DFT results

We ran r2SCAN on an O atom (bonded to 1 In and 3 Zn; 3.92 Å from the defect) at an O vacancy (charge 0; the missing O was bonded to 1 In and 3 Zn; nearest metals In at 1.4 Å, Zn at 1.7 Å, Zn at 2.1 Å, Zn at 2.4 Å and Ga at 3.7 Å) in InGaZnO4 (amorphous, quench rate = 270 K/ps) (remark: such values missed their lab check; a learned potential made the glass) and found that its C_Q(¹⁷O) is 2.77 MHz and its η (EFG) is 0.21.